Simulation summary

According to r²SCAN, the (110) surface of MoRuAl (space group I4mm) (10.4 Å film) has a surface energy per unit area of 2.6 J/m².
At the BLYP level, a (100)-oriented surface of TaPt<sub>2</sub>Ni (space group Pmmn, No. 59) (t<sub>film</sub> = 6.6 Å) (remark: doubtful: it includes the strain energy of another functional's geometry) shows a surface energy per unit area of 1.5 J/m².